{"compound": "gas-phase reaction of Co(CH₂CHCH₂)(CO)₂ with HCl giving the oxidative-addition product CoH(CH₂CHCH₂)Cl(CO)₂", "method": "transition-state theory with Eckart tunneling on PBE0-D3(BJ)//ωB97X-D3(BJ)", "remark": "the same calculation in ωB97M-V missed its lab check on rates; may be far slower at low pressure", "log₁₀[k_∞(100 °C)/(cm³ molec⁻¹ s⁻¹)]": -18.6, "log₁₀[k_∞(200 °C)/(cm³ molec⁻¹ s⁻¹)]": -17.4, "log₁₀[k_∞(300 °C)/(cm³ molec⁻¹ s⁻¹)]": -16.7, "log₁₀[k_∞(400 °C)/(cm³ molec⁻¹ s⁻¹)]": -16.1}
{"compound": "[Pd(C₂H₃N₃)(H₂O)₃]2+ cation in aqueous media", "system": "square planar, singlet, ligand bound by 1 ring N, protonated at ring N; ligand, in any protonation state: 1,2,4-triazole", "method": "B3LYP-D4/C-PCM with no outer waters", "O-H bond distance (most positive H) [Å]": 0.975, "ZPE [kJ/mol]": 366.7, "coordination number of palladium": 4}
{"compound": "loss of one H atom from adsorbed CH₃NH to the Al/Sc-terminated Al₃Sc(111) surface, leaving CH₂NH* and H*", "method": "optB88-vdW//rev-vdW-DF2", "remark": "the same calculation in rev-vdW-DF2 missed its lab check", "transition-state energy relative to the adsorbed reactant [eV]": 0.96}
{"compound": "TaCp(CO)3 adsorbed on Si-terminated TaSi2(10-12)", "method": "optB88-vdW//rev-vdW-DF2", "remark": "the same calculation in rev-vdW-DF2 missed its lab check; the surface itself rearranges", "formation energy ΔE_f with respect to solid tantalum and gaseous CH₄, H₂O and H₂ [eV]": 8.43}